First-principles data

Crystal  Case  Functional  Remark  Length of the shortest adsorbate-to-surface N-Ti bond [Å]
W(NtBu)2(NMe2)2 adsorbed on TiN(111), with a full layer of O in the places of the next N  molecular adsorbate, areal density 0.68 nm⁻²  rev-vdW-DF2  an idealized termination; a bond of the surface opens  2.08
NH3 adsorption complex on clean Ti(0001)  molecular adsorbate, areal density 0.84 nm⁻²  RPBE  the slab's magnetism is unchecked  2.26